DFT results

Formula	Case	Method	Remark	Desorption energy of the etch product [eV]
β-ZrF<sub>4</sub> (100) surface	reaction Zr(NMe2)* + 3 F* → Zr vacancy + ZrF3(NMe2)(g) at a top Zr atom (originally bonded to 6 F), 1.54 nm² cell	RPBE//r2SCAN+rVV10	not checked against measurements	0.73
HfF<sub>4</sub>(100) slab	reaction HfI4* → Hf vacancy + HfI4(g) at a top Hf atom (originally bonded to 6 F), 1.52 nm² cell	rev-vdW-DF2//r2SCAN+rVV10	not checked against measurements	1.19
chlorinated (-111)-oriented slab of monoclinic HfO<sub>2</sub> with 9.2 × 10¹⁴ chlorine atoms per cm²	reaction Hf(C2H5)4* → Hf vacancy + Hf(C2H5)4(g) at a top Hf atom (originally bonded to 4 O and 3 Cl), 1.31 nm² cell	HSE06-D3(BJ)//r2SCAN+rVV10	not checked against measurements; includes the strain of a crowded layer; may include a rearrangement of the surface	1.64
NiCl<sub>2</sub>(10-14) slab	reaction Ni(Me2amd)2* → Ni vacancy + Ni(Me2amd)2(g) (Me2amd = N,N'-dimethylacetamidinate) at a top Ni atom (originally bonded to 5 Cl), 1.44 nm² cell	HSE06-D3(BJ)//r2SCAN+rVV10	not checked against measurements	3.31